DFT results

| Formula | System | Theory | Remark | Result |
|---|---|---|---|---|
| Cu(111) (clean surface) | reaction Hf(MeCp)2Me2 → C14H19Hf* + H* (by C-H scission; Hf(MeCp)2Me2 = dimethylbis(methylcyclopentadienyl)hafnium) at a full inhibitor layer of butanethiol (bound by BuSH → C4H9S* + ½ H2; 6.1 per nm²), 1.48 nm² cell, gas at 10 Pa | transition-state theory on r2SCAN+rVV10 | not checked against measurements; a surface atom is drawn up, over an unknown barrier; from a constrained structure, not a true saddle; the final products' energy is unknown; with estimated vibrations | log10(r_net / s⁻¹) per site at 150 °C, competing reactions neglected -43.5; log10(r_net / s⁻¹) per site at 250 °C, competing reactions neglected -35.3; log10(r_net / s⁻¹) per site at 350 °C, competing reactions neglected -29.7 |
| F-terminated amorphous SiO2 (4.1 F nm⁻²) | reaction F* + Hf(MeCp)2Me(OMe) → Me* + Hf(MeCp)2F(OMe) (Hf(MeCp)2Me(OMe) = methoxo(methyl)bis(methylcyclopentadienyl)hafnium), 1.45 nm² cell, gas at 10 Pa | transition-state theory on optB88-vdW//r2SCAN+rVV10 | r2SCAN+rVV10 missed its lab check on sticking probabilities; a lower path may exist; one patch of a glass that a learned potential made; the adsorbed molecule has a nearly broken bond; the slab has a lower form; with estimated vibrations | log10(r_net / s⁻¹) per site at 150 °C, competing reactions neglected -7.5; log10(r_net / s⁻¹) per site at 250 °C, competing reactions neglected -7.0; log10(r_net / s⁻¹) per site at 350 °C, competing reactions neglected -6.6; log10(r_net / s⁻¹) per site at 450 °C, competing reactions neglected -6.3 |
| TiN(111) capped by 1 ML O in the next-layer N positions, with one in three O bearing H | reaction C5H13O2Si* + H2O → C5H14O3Si + H* at a full inhibitor layer of trimethoxy(propyl)silane (bound by Si(nPr)(OMe)3 + H* → SiC5H13O2* + CH4O; 1.8 per nm²), 1.62 nm² cell, gas at 10 Pa | transition-state theory on r2SCAN+rVV10 | this method missed its lab check on layers' densities and losses; other bonds change too; with estimated vibrations | log10(r_net / s⁻¹) per site at 150 °C, competing reactions neglected -22.7; log10(r_net / s⁻¹) per site at 250 °C, competing reactions neglected -18.2; log10(r_net / s⁻¹) per site at 350 °C, competing reactions neglected -15.2; log10(r_net / s⁻¹) per site at 450 °C, competing reactions neglected -12.9 |
| pristine amorphous Al2O3 | reaction SiMe3(NMe2) → SiC4H12N* + CH3* (SiMe3(NMe2) = (dimethylamino)trimethylsilane), 1.11 nm² cell, gas at 10 Pa | transition-state theory on r2SCAN+rVV10 | this method missed its lab check on sticking probabilities; one patch of a glass that a learned potential made; the product can fall back, so it assumes a further step that takes 1 s | log10(r_net / s⁻¹) per site at 150 °C, competing reactions neglected 0.4; log10(r_net / s⁻¹) per site at 250 °C, competing reactions neglected 2.6; log10(r_net / s⁻¹) per site at 350 °C, competing reactions neglected 3.3; log10(r_net / s⁻¹) per site at 450 °C, competing reactions neglected 1.2 |
| native oxide of tungsten, modeled as amorphous WO3 with 4.1 OH per nm² | reaction C6H11O* + H* → C6H12O at a full inhibitor layer of 3-hexyne (bound by hexyne + H* → C6H11*; 2.7 per nm²), 1.46 nm² cell | transition-state theory on optB88-vdW//r2SCAN+rVV10 | r2SCAN+rVV10 missed its lab check on layers' densities and losses; one patch of a glass that a learned potential made; the loss may only thin the layer | log10(r_net / s⁻¹) per site at 150 °C, competing reactions neglected -7.0; log10(r_net / s⁻¹) per site at 250 °C, competing reactions neglected -3.2; log10(r_net / s⁻¹) per site at 350 °C, competing reactions neglected -0.7; log10(r_net / s⁻¹) per site at 450 °C, competing reactions neglected 1.2 |
| bare (100) face of TiC | reaction C4H9S* → C4H9* + S* at a full inhibitor layer of butanethiol (bound by BuSH → C4H9S* + H*; 2.5 per nm²), 1.21 nm² cell | transition-state theory on r2SCAN+rVV10 | this method missed its lab check on layers' densities and losses; a product that is written as adsorbed lies loose; the loss may only thin the layer; the product can fall back, so it assumes a further step that takes 1 s; the products may lie far above their lowest places; with estimated vibrations | log10(r_net / s⁻¹) per site at 150 °C, competing reactions neglected -3.6; log10(r_net / s⁻¹) per site at 250 °C, competing reactions neglected -2.7; log10(r_net / s⁻¹) per site at 350 °C, competing reactions neglected -2.1; log10(r_net / s⁻¹) per site at 450 °C, competing reactions neglected -1.7 |
| β-Si3N4(0001) with 6.0 Si-H and 6.0 NH per nm² | reaction N-H* + Ru(dmbd)(CO)3 → N-Ru(CO)3(dmbd·H)* (Ru(dmbd)(CO)3 = tricarbonyl(2,3-dimethylbutadiene)ruthenium), 1.50 nm² cell, gas at 10 Pa | transition-state theory on optB88-vdW//r2SCAN+rVV10 | r2SCAN+rVV10 missed its lab check on sticking probabilities; a lower path may exist; with estimated vibrations | log10(r_net / s⁻¹) per site at 150 °C, competing reactions neglected -29.8; log10(r_net / s⁻¹) per site at 250 °C, competing reactions neglected -24.3; log10(r_net / s⁻¹) per site at 350 °C, competing reactions neglected -20.5; log10(r_net / s⁻¹) per site at 450 °C, competing reactions neglected -17.8 |
| amorphous HfO2 with 6.7 OH per nm² | reaction O-H* + SiH3Cl → O-SiH3* + HCl, 1.19 nm² cell, gas at 10 Pa | transition-state theory on ωB97M-V//r2SCAN+rVV10 | r2SCAN+rVV10 missed its lab check on sticking probabilities; a lower path may exist; one patch of a glass that a learned potential made; other bonds change too | log10(r_net / s⁻¹) per site at 150 °C, competing reactions neglected -4.2; log10(r_net / s⁻¹) per site at 250 °C, competing reactions neglected -3.3; log10(r_net / s⁻¹) per site at 350 °C, competing reactions neglected -2.7; log10(r_net / s⁻¹) per site at 450 °C, competing reactions neglected -2.3 |
| Ru(0001) (clean surface) | reaction Hf(NMe2)4 → C8H23HfN4* + H* (by C-H scission; Hf(NMe2)4 = tetrakis(dimethylamido)hafnium) at a full inhibitor layer of butylsilane (bound by SiH3(nBu) → SiC4H10* + H2; 6.3 per nm²), 1.57 nm² cell, gas at 10 Pa | transition-state theory on rev-vdW-DF2//r2SCAN+rVV10 | not checked against measurements; a surface atom is drawn up, over an unknown barrier; from a constrained structure, not a true saddle; the final products' energy is unknown; the inhibitors move aside, over an unknown barrier; the reference layer relaxed to a lower form; with estimated vibrations | log10(r_net / s⁻¹) per site at 150 °C, competing reactions neglected -87.5; log10(r_net / s⁻¹) per site at 250 °C, competing reactions neglected -72.1; log10(r_net / s⁻¹) per site at 350 °C, competing reactions neglected -61.6 |
| clean C54-TiSi2(001) | reaction C6H6N* + H2 → aniline + H* at a full inhibitor layer of aniline (bound by aniline → C6H6N* + H*; 4.5 per nm²), 1.57 nm² cell, gas at 10 Pa | transition-state theory on rev-vdW-DF2//r2SCAN+rVV10 | r2SCAN+rVV10 missed its lab check on layers' densities and losses; other bonds change too; the loss may only thin the layer; the slab has a lower form | log10(r_net / s⁻¹) per site at 150 °C, competing reactions neglected -9.9; log10(r_net / s⁻¹) per site at 250 °C, competing reactions neglected -6.8; log10(r_net / s⁻¹) per site at 350 °C, competing reactions neglected -5.0; log10(r_net / s⁻¹) per site at 450 °C, competing reactions neglected -3.9 |
| native-oxide model for ruthenium consisting of a disordered RuO2 layer on Ru(0001) with 3.8 OH per square nanometre | reaction Ru(tmm)(CO)3 → Ru(tmm)(CO)2* + CO (Ru(tmm)(CO)3 = tricarbonyl(trimethylenemethane)ruthenium) at a full inhibitor layer of 3-hexyne (bound by hexyne → C6H10*; 0.6 per nm²), 1.57 nm² cell, gas at 10 Pa | transition-state theory on r2SCAN+rVV10 | not checked against measurements; a spectator ligand has slipped on or left its metal; from a constrained structure, not a true saddle; one patch of a glass that a learned potential made; the true top may be higher; with estimated vibrations | log10(r_net / s⁻¹) per site at 150 °C, competing reactions neglected -2.1; log10(r_net / s⁻¹) per site at 250 °C, competing reactions neglected -1.9; log10(r_net / s⁻¹) per site at 350 °C, competing reactions neglected -1.7 |
| native cobalt oxide, modelled as wurtzite CoO(0001) with 5.7 bridging OH/nm² | reaction HfCl4 → HfCl3* + Cl* at a full inhibitor layer of (dimethylamino)trimethylsilane (bound by SiMe3(NMe2) + H* → SiC3H9* + C2H7N; 2.8 per nm²), less one molecule per cell,, 1.40 nm² cell, gas at 10 Pa | transition-state theory on HSE06-D3(BJ)//r2SCAN+rVV10 | not checked against measurements; the product can fall back, so it assumes a further step that takes 1 s; with estimated vibrations | log10(r_net / s⁻¹) per site at 150 °C, competing reactions neglected 2.4; log10(r_net / s⁻¹) per site at 250 °C, competing reactions neglected 2.2; log10(r_net / s⁻¹) per site at 350 °C, competing reactions neglected 2.0 |
| Ge(100)-(2×1) with H-Ge-Ge-H surface dimers (one H per dimer atom) | reaction Ge-H* + PH2(tBu) → Ge-PH(tBu)* + H2 (PH2(tBu) = (tert-butyl)phosphine), 1.28 nm² cell, gas at 10 Pa | transition-state theory on ωB97M-V//r2SCAN+rVV10 | r2SCAN+rVV10 missed its lab check on sticking probabilities; with estimated vibrations | log10(r_net / s⁻¹) per site at 150 °C, competing reactions neglected -23.5; log10(r_net / s⁻¹) per site at 250 °C, competing reactions neglected -19.0; log10(r_net / s⁻¹) per site at 350 °C, competing reactions neglected -16.0; log10(r_net / s⁻¹) per site at 450 °C, competing reactions neglected -13.7 |
| AlN(0001), with NH2 on three in four of the top Al atoms and NH3 on the rest, carrying the product of N-H* + RuCp2 → N-Ru(C5H5)* + CpH | reaction Ru(C5H5)* + H2 → RuH* + CpH, 1.00 nm² cell, gas at 10 Pa | transition-state theory on optB88-vdW//r2SCAN+rVV10 | not checked against measurements; a structure isn't fully relaxed; an approximate top, which may be no true saddle; the polar slab has an unscreened field; the product can fall back, so it assumes a further step that takes 1 s; the reference surface relaxed to a lower form; the saddle covers only part of the step | log10(r_net / s⁻¹) per site at 150 °C, competing reactions neglected -24.0; log10(r_net / s⁻¹) per site at 250 °C, competing reactions neglected -21.5; log10(r_net / s⁻¹) per site at 350 °C, competing reactions neglected -19.4; log10(r_net / s⁻¹) per site at 450 °C, competing reactions neglected -15.9 |
| bare Rh(111) | reaction SiMe3(NMe2) → C5H14NSi* + H* (by C-H scission; SiMe3(NMe2) = (dimethylamino)trimethylsilane), 0.99 nm² cell, gas at 10 Pa | transition-state theory on rev-vdW-DF2//r2SCAN+rVV10 | this method missed its lab check on sticking probabilities; assumes that the H is carried off; its electronic state is in doubt; r2SCAN+rVV10's magnetism here may be an artefact; with estimated vibrations | log10(r_net / s⁻¹) per site at 150 °C, competing reactions neglected 4.4; log10(r_net / s⁻¹) per site at 250 °C, competing reactions neglected 4.3; log10(r_net / s⁻¹) per site at 350 °C, competing reactions neglected 4.1; log10(r_net / s⁻¹) per site at 450 °C, competing reactions neglected 3.6 |
| O-MoH(C5H5)2*-modified a-Ta2O5 (4.7 OH per square nanometre), the chemisorbed product of O-H* + MoCp2H2 → O-MoH(C5H5)2* + H2 | reaction MoH(C5H5)2* + H2 → MoH2(C5H5)* + CpH, 1.27 nm² cell, gas at 10 Pa | transition-state theory on optB88-vdW//r2SCAN+rVV10 | not checked against measurements; one patch of a glass that a learned potential made; the precursor's own reaction is doubtful; the slab has a lower form | log10(r_net / s⁻¹) per site at 150 °C, competing reactions neglected -20.2; log10(r_net / s⁻¹) per site at 250 °C, competing reactions neglected -15.9; log10(r_net / s⁻¹) per site at 350 °C, competing reactions neglected -12.9; log10(r_net / s⁻¹) per site at 450 °C, competing reactions neglected -10.7 |
| a-MoO3 with 4.1 OH/nm² (Mo native oxide model) | reaction O-[C6H11]* + Hf(NMe2)4 → O-Hf(NMe2)3* + [C6H11]NMe2 (Hf(NMe2)4 = tetrakis(dimethylamido)hafnium) at a full inhibitor layer of 3-hexyne (bound by hexyne + H* → C6H11*; 2.7 per nm²), less one molecule per cell,, 1.46 nm² cell, gas at 10 Pa | transition-state theory on rev-vdW-DF2//r2SCAN+rVV10 | not checked against measurements; from a constrained structure, not a true saddle; its electronic state is in doubt; one patch of a glass that a learned potential made; with estimated vibrations | log10(r_net / s⁻¹) per site at 150 °C, competing reactions neglected -10.6; log10(r_net / s⁻¹) per site at 250 °C, competing reactions neglected -9.3; log10(r_net / s⁻¹) per site at 350 °C, competing reactions neglected -8.3 |
| hydroxylated wurtzite ZnO(0001), with 5.6 bridging OH per nm² | reaction MoCl5 → MoCl4* + Cl* at a full inhibitor layer of aniline (bound by aniline + OH* → C6H6N* + H2O; 4.9 per nm²), less one molecule per cell,, 1.44 nm² cell, gas at 10 Pa | transition-state theory on rev-vdW-DF2//r2SCAN+rVV10 | not checked against measurements; from a constrained structure, not a true saddle; in the adsorbed product the ligand only bridges to the surface; other bonds change too; the adsorbed precursor is ionized, so this holds only at about one per cell; the inhibitors move aside, over an unknown barrier; the polar slab has an unscreened field; the product can fall back, so it assumes a further step that takes 1 s; the top may be a constrained point on the way into the layer; the top of the way in, as none of the reaction's own was located; with estimated vibrations | log10(r_net / s⁻¹) per site at 250 °C, competing reactions neglected -9.2; log10(r_net / s⁻¹) per site at 400 °C, competing reactions neglected -10.4; log10(r_net / s⁻¹) per site at 550 °C, competing reactions neglected -11.2 |
| W(110) (clean surface) | reaction Hf(NMe2)4 → C8H23HfN4* + H* (by C-H scission; Hf(NMe2)4 = tetrakis(dimethylamido)hafnium) at a full inhibitor layer of aniline (bound by aniline → C6H6N* + ½ H2; 2.7 per nm²), less one molecule per cell,, 1.48 nm² cell, gas at 10 Pa | transition-state theory on r2SCAN+rVV10 | not checked against measurements; assumes that the H is carried off; with estimated vibrations | log10(r_net / s⁻¹) per site at 150 °C, competing reactions neglected -0.6; log10(r_net / s⁻¹) per site at 250 °C, competing reactions neglected -1.8; log10(r_net / s⁻¹) per site at 350 °C, competing reactions neglected -2.6 |
| Mo(110), with half a layer of O in threefold hollows (2×1) | reaction Hf(NMe2)4 → HfC6H18N3* + C2H6N* (Hf(NMe2)4 = tetrakis(dimethylamido)hafnium) at a full inhibitor layer of aniline (bound by aniline → C6H6N* + ½ H2; 3.9 per nm²), 1.82 nm² cell, gas at 10 Pa | transition-state theory on optB88-vdW//r2SCAN+rVV10 | not checked against measurements; from a constrained structure, not a true saddle; the final products' energy is unknown; the inhibitors move aside, over an unknown barrier; with estimated vibrations | log10(r_net / s⁻¹) per site at 150 °C, competing reactions neglected -52.7; log10(r_net / s⁻¹) per site at 250 °C, competing reactions neglected -44.1; log10(r_net / s⁻¹) per site at 350 °C, competing reactions neglected -38.2 |